Calculated properties

SevenNet-0 (machine-learned potential) run on CaSe₃ (space group #25) finished: formation energy per atom = -0.88 eV atom⁻¹
DFT (r2SCAN) run on Ca₂TiNbSe₆ (space group #164) (remark: doubtful: it includes the strain energy of another functional's geometry) finished: formation energy per atom = -1.31 eV atom⁻¹